First-principles data

Calculations on a Si atom occupying a Ga lattice site in intermetallic Mg3Ni2Ga (Fd-3m) (1 out of 4) with HSE yield an electronic density of states near the Fermi level (within about 0.4 eV) of 0.333 states/eV per atom.

With LAK, we obtain for a neutral Ru-on-Al antisite in Hf6RuAl2 (P-62m) (27-atom cell) an electronic density of states near the Fermi level (within about 0.4 eV) of 0.876 states/eV per atom.

Calculations on a Zn atom occupying an Al lattice site (site 1 of 7) in intermetallic MoAl4 (Cm) (1 out of 24) with GGA-PBEsol yield an electronic density of states near the Fermi level (within about 0.4 eV) of 0.412 states/eV per atom.

Calculations on intermetallic Li4Cd4TiAg (P4/m) with WC yield an electronic density of states near the Fermi level (within about 0.4 eV) of 0.565 states/eV per atom.